First-principles data

rhombohedral Sc2AsSe (space group R-3m) (on the lattice of Sc2AsS) was studied in DFT-PBEsol, where its phonon-limited basal-plane resistivity at 300 K equals 14.19 micro-ohm cm, its phonon-limited resistivity along the c axis at 300 K equals 15.09 micro-ohm cm, its e-ph coupling constant equals 0.278 and its mean free path of electrons at 300 K equals 9.416 nm.

Within DFT (r2SCAN), Mo3N (space group R-3c) (on the lattice of Ti3N) is found to have a phonon-limited basal-plane resistivity at 300 K of 60.94 micro-ohm cm, a phonon-limited resistivity along the c axis at 300 K of 42.50 micro-ohm cm, an e-ph coupling constant of 0.968 and a mean free path of electrons at 300 K of 1.985 nm.

Within DFT (r2SCAN), tetragonal VMo3 (space group P4/mmm) is found to have a phonon-limited basal-plane resistivity at 300 K of 4.632 micro-ohm cm, a phonon-limited resistivity along the c axis at 300 K of 4.994 micro-ohm cm, an e-ph coupling constant of 0.246 and a mean free path of electrons at 300 K of 18.63 nm.

Within DFT-PBEsol, hexagonal BaAuGe (space group P-6m2) (remark: doubtful: two programs disagree under PBEsol) is found to have a phonon-limited basal-plane resistivity at 300 K of 69.34 micro-ohm cm, a phonon-limited resistivity along the c axis at 300 K of 492.4 micro-ohm cm and an e-ph coupling constant of 1.394.

tetragonal CaPdSiN (space group P4/nmm) was studied in DFT (r2SCAN), where its phonon-limited basal-plane resistivity at 300 K equals 22.72 micro-ohm cm, its phonon-limited resistivity along the c axis at 300 K equals 50.97 micro-ohm cm, its e-ph coupling constant equals 0.384 and its mean free path of electrons at 300 K equals 10.05 nm.

Within DFT (r2SCAN), tetragonal BaAgSiGe2 (space group I4mm) is found to have a phonon-limited basal-plane resistivity at 300 K of 14.37 micro-ohm cm, a phonon-limited resistivity along the c axis at 300 K of 96.08 micro-ohm cm, an e-ph coupling constant of 0.402 and a mean free path of electrons at 300 K of 10.21 nm.

Zr4AgZn (space group P4/mmm) was studied in DFT (r2SCAN), where its phonon-limited basal-plane resistivity at 300 K equals 54.67 micro-ohm cm, its phonon-limited resistivity along the c axis at 300 K equals 78.43 micro-ohm cm, its e-ph coupling constant equals 0.577 and its mean free path of electrons at 300 K equals 2.933 nm.

hexagonal NiCo2SiGe (space group P-6m2) (at 6 GPa) was studied in DFT (r2SCAN), where its phonon-limited basal-plane resistivity at 300 K equals 13.49 micro-ohm cm, its phonon-limited resistivity along the c axis at 300 K equals 23.91 micro-ohm cm, its e-ph coupling constant equals 0.246 and its mean free path of electrons at 300 K equals 7.252 nm.

Within DFT (r2SCAN), rhombohedral Ti2Ag2C (space group R-3m) (remark: doubtful) is found to have a phonon-limited basal-plane resistivity at 300 K of 50.69 micro-ohm cm, a phonon-limited resistivity along the c axis at 300 K of 46.67 micro-ohm cm, an e-ph coupling constant of 0.229 and a mean free path of electrons at 300 K of 7.155 nm.

Within DFT (r2SCAN), tetragonal Mg3Ca (space group I4/mmm) is found to have a phonon-limited basal-plane resistivity at 300 K of 9.813 micro-ohm cm, a phonon-limited resistivity along the c axis at 300 K of 13.46 micro-ohm cm, an e-ph coupling constant of 0.320 and a mean free path of electrons at 300 K of 11.69 nm.

KSr3Zn2 (space group P4mm) was studied in DFT (r2SCAN), where its phonon-limited basal-plane resistivity at 300 K equals 44.53 micro-ohm cm, its phonon-limited resistivity along the c axis at 300 K equals 54.98 micro-ohm cm, its e-ph coupling constant equals 0.433 and its mean free path of electrons at 300 K equals 5.272 nm.

tetragonal BaAu2InSn (space group I-4m2) was studied in DFT (r2SCAN), where its phonon-limited basal-plane resistivity at 300 K equals 19.46 micro-ohm cm, its phonon-limited resistivity along the c axis at 300 K equals 48.29 micro-ohm cm, its e-ph coupling constant equals 0.521 and its mean free path of electrons at 300 K equals 6.763 nm.

Within DFT (r2SCAN), tetragonal NbWMo2Si8 (space group P4/mmm) is found to have a phonon-limited basal-plane resistivity at 300 K of 18.02 micro-ohm cm, a phonon-limited resistivity along the c axis at 300 K of 48.31 micro-ohm cm, an e-ph coupling constant of 0.210 and a mean free path of electrons at 300 K of 16.40 nm.

Within DFT-PBEsol, tetragonal TaMoN (space group P4/nmm) is found to have a phonon-limited basal-plane resistivity at 300 K of 8.242 micro-ohm cm, a phonon-limited resistivity along the c axis at 300 K of 48.55 micro-ohm cm, an e-ph coupling constant of 0.393 and a mean free path of electrons at 300 K of 16.00 nm.

Within DFT-PBEsol, Ti2InN MAX phase is found to have a phonon-limited basal-plane resistivity at 300 K of 32.12 micro-ohm cm, a phonon-limited resistivity along the c axis at 300 K of 32.48 micro-ohm cm, an e-ph coupling constant of 0.420 and a mean free path of electrons at 300 K of 7.600 nm.

ScZrPSe (space group R3m) was studied in DFT-PBEsol (remark: doubtful), where its phonon-limited basal-plane resistivity at 300 K equals 32.55 micro-ohm cm, its phonon-limited resistivity along the c axis at 300 K equals 76.21 micro-ohm cm, its e-ph coupling constant equals 0.150 and its mean free path of electrons at 300 K equals 11.12 nm.

Within DFT-PBEsol, Y2PtTe (space group R3m) (remark: doubtful) is found to have a phonon-limited basal-plane resistivity at 300 K of 85.44 micro-ohm cm, a phonon-limited resistivity along the c axis at 300 K of 110.5 micro-ohm cm, an e-ph coupling constant of 0.342 and a mean free path of electrons at 300 K of 6.494 nm.

BaLaIr2Ge2 (space group P4mm) was studied in DFT (r2SCAN), where its phonon-limited basal-plane resistivity at 300 K equals 102.8 micro-ohm cm, its phonon-limited resistivity along the c axis at 300 K equals 142.0 micro-ohm cm, its e-ph coupling constant equals 0.408 and its mean free path of electrons at 300 K equals 3.849 nm.

Within DFT-PBEsol, tetragonal RhCu (space group P4mm) (on the lattice of PtCu) is found to have a phonon-limited basal-plane resistivity at 300 K of 18.17 micro-ohm cm, a phonon-limited resistivity along the c axis at 300 K of 27.04 micro-ohm cm, an e-ph coupling constant of 0.338 and a mean free path of electrons at 300 K of 4.511 nm.

Within DFT (r2SCAN), La4GeP (space group P4/mmm) is found to have a phonon-limited basal-plane resistivity at 300 K of 33.32 micro-ohm cm, a phonon-limited resistivity along the c axis at 300 K of 33.80 micro-ohm cm, an e-ph coupling constant of 0.260 and a mean free path of electrons at 300 K of 7.032 nm.

Within DFT-PBEsol, hexagonal HfNbCSn (space group P-6m2) (on the lattice of VNbCSn) is found to have a phonon-limited basal-plane resistivity at 300 K of 21.76 micro-ohm cm, a phonon-limited resistivity along the c axis at 300 K of 44.55 micro-ohm cm, an e-ph coupling constant of 0.608 and a mean free path of electrons at 300 K of 5.779 nm.

trigonal Mo3TiC2Sn2 (space group P3m1) (on the lattice of Nb3TiC2Sn2) was studied in DFT (r2SCAN), where its phonon-limited basal-plane resistivity at 300 K equals 39.77 micro-ohm cm, its phonon-limited resistivity along the c axis at 300 K equals 119.6 micro-ohm cm, its e-ph coupling constant equals 0.802 and its mean free path of electrons at 300 K equals 3.108 nm.

Si2CGe (space group P63mc) (-1.5% biaxial strain in the (0001) plane) was studied in DFT-PBEsol, where its phonon-limited basal-plane resistivity at 300 K equals 34.99 micro-ohm cm, its phonon-limited resistivity along the c axis at 300 K equals 47.63 micro-ohm cm, its e-ph coupling constant equals 0.600 and its mean free path of electrons at 300 K equals 4.961 nm.

Within DFT (r2SCAN), tetragonal MgNb2Si2 (space group P4/mbm) (on the lattice of MgMo2Si2) is found to have a phonon-limited basal-plane resistivity at 300 K of 46.29 micro-ohm cm, a phonon-limited resistivity along the c axis at 300 K of 14.42 micro-ohm cm, an e-ph coupling constant of 0.412 and a mean free path of electrons at 300 K of 6.250 nm.

Within DFT (r2SCAN), trigonal In3P2As (space group P-3m1) (-1% uniaxial strain along [0001]) is found to have a phonon-limited basal-plane resistivity at 300 K of 43.54 micro-ohm cm, a phonon-limited resistivity along the c axis at 300 K of 42.40 micro-ohm cm, an e-ph coupling constant of 1.072 and a mean free path of electrons at 300 K of 2.912 nm.

Within DFT (r2SCAN), hexagonal VTaCB (space group P-6m2) is found to have a phonon-limited basal-plane resistivity at 300 K of 33.27 micro-ohm cm, a phonon-limited resistivity along the c axis at 300 K of 7.993 micro-ohm cm, an e-ph coupling constant of 0.330 and a mean free path of electrons at 300 K of 9.970 nm.

hexagonal ScZrCu2Ga2 (space group P-6m2) (on the lattice of YZrCu2Ga2) was studied in DFT-PBEsol, where its phonon-limited basal-plane resistivity at 300 K equals 98.39 micro-ohm cm, its phonon-limited resistivity along the c axis at 300 K equals 120.8 micro-ohm cm, its e-ph coupling constant equals 0.871 and its mean free path of electrons at 300 K equals 2.140 nm.

Within DFT (r2SCAN), tetragonal Hf2ZrCN2 (space group I4/mmm) is found to have a phonon-limited basal-plane resistivity at 300 K of 11.75 micro-ohm cm, a phonon-limited resistivity along the c axis at 300 K of 24.67 micro-ohm cm, an e-ph coupling constant of 0.488 and a mean free path of electrons at 300 K of 8.483 nm.

Within DFT (r2SCAN), tetragonal ZrZnAg (space group P4/nmm) is found to have a phonon-limited basal-plane resistivity at 300 K of 33.09 micro-ohm cm, a phonon-limited resistivity along the c axis at 300 K of 38.11 micro-ohm cm, an e-ph coupling constant of 0.627 and a mean free path of electrons at 300 K of 3.994 nm.

NbWMo (space group P3m1) was studied in DFT-PBEsol, where its phonon-limited basal-plane resistivity at 300 K equals 4.013 micro-ohm cm, its phonon-limited resistivity along the c axis at 300 K equals 3.942 micro-ohm cm, its e-ph coupling constant equals 0.235 and its mean free path of electrons at 300 K equals 19.86 nm.

ScZr3 (space group P4/mmm) was studied in DFT-PBEsol (remark: doubtful), where its phonon-limited basal-plane resistivity at 300 K equals 81.93 micro-ohm cm, its phonon-limited resistivity along the c axis at 300 K equals 96.88 micro-ohm cm, its e-ph coupling constant equals 1.528 and its mean free path of electrons at 300 K equals 1.318 nm.

Within DFT (r2SCAN), tetragonal Ti2ZnSn (space group P4/mmm) (on the lattice of Ti2ZnAl) is found to have a phonon-limited basal-plane resistivity at 300 K of 19.66 micro-ohm cm, a phonon-limited resistivity along the c axis at 300 K of 40.95 micro-ohm cm, an e-ph coupling constant of 0.372 and a mean free path of electrons at 300 K of 5.037 nm.